First-principles data

the CsZnInP₂(010) surface (space group C2/m, #12) (4.2 Å film) was studied in HSE, where its calculated minimum direct energy gap equals 2.087 eV. the Co₃Pt₄Ni(100) surface (space group I4/mmm, #139) (7.5 Å film) was studied in r²SCAN, where its γ_surf equals 2.2 J/m^2. Within HSE, a neutral Te-on-Pb antisite (next to 1 Se and 5 Te) in Pb4Cd3SeTe6 (space group P-1) (28-atom cell, from the pure elements) (remark: doubtful: it includes the strain energy of another functional's geometry) is found to have a defect formation enthalpy ΔH_f of 1.4 eV. A (110)-oriented film of Sc₂ZrZn (about 9 Å thick (on the ordered crystal's own axes)) was studied in LDA, where its DOS near E_F (about ±0.2 eV) equals 1.086 states/eV per atom. Within HSE12s, Sc₆Te₃SeS₂ (space group C2/m, #12) is found to have a calculated E_gap of 0.0 eV. Within LDA, a neutral Y vacancy (site 4 of 4) in Y5Ga3 (space group C2/m) (32-atom cell, Y-rich) (remark: doubtful: it includes the strain energy of another functional's geometry) is found to have a defect formation enthalpy ΔH_f of 2.9 eV. Within r2SCAN+SOC, an arsenic-on-tin substitution in GeSi₃C₃Sn (space group Pm, #6) (1 in 4) is found to have a substitution energy E_sub of 0.8 eV. In₂Al₂SSe₃ (space group Pm, #6) was studied in rev-vdW-DF2, where its V/N equals 26 A^3/atom. Within r²SCAN, the Pt₄Ni₅(100) surface (space group I4/mmm, #139) (11.7 Å film) is found to have a net spin moment of 0.6 Bohr magnetons per atom. Within HSEsol, a (110) film of Y3Zn2Ga (about 8 Å thick) is found to have a work function of 3.8 eV. Within LDA, a nanosheet of ZrTi₂Te₆ (space group P3̄1m, #162) (2 layers) is found to have a work function of 5.2 eV. A nickel-on-iron substitution in Fe₂B₃ (space group P6₃/mmc, #194) (25% Ni) was studied in HISS, where its DOS near E_F (about ±0.4 eV) equals 0.187 states/eV per atom.